cleavage of SiH2Cl2* into SiH2Cl* + Cl* on a TaSi2(10-12) slab terminated by Si and pre-covered by 3.9 N(CH3)2 per nm², in-plane cell area 1.53 nm² | harmonic transition-state theory on rev-vdW-DF2 (remark: this method missed its lab check on clean surfaces' barriers; the layer rearranges into a higher form than its reference, and a lower one may exist; further bonds break past the saddle) | 300 °C reverse rate constant per site at unit coverages, log10(k/s⁻¹) 2.4 | log10 γ (reaction probability per gas-phase collision with the surface, no blocking by the layer, 300 °C) -8.1
monoclinic tetraboron carbide (B4C) in Cm, No. 8, interstitial manganese atom, optimal growth conditions for doping, Mn at -0.91 eV on a chemical-potential scale where the pure element is 0 | r2SCAN with HSE06 band edges (remark: a lower state may be missing; an unsure finite-size correction; not checked against measurements) | formation energy (charge +3, Fermi level at VBM) 2.12 eV